Calculated properties

La3IrS2 [I4/mmm]
functional: r²SCAN+rVV10
σ_abs/V for a small spherical nanoparticle in water at λ = 400–700 nm: 14 μm²/μm³
σ_abs/V for a small spherical nanoparticle in water at λ = 700–1350 nm: 14 μm²/μm³